Computed values

We ran PBEsol on ordered TiW₀.₅Mo₀.₅C₂ (R3m) and found that its formation energy per atom is -0.47 eV per atom.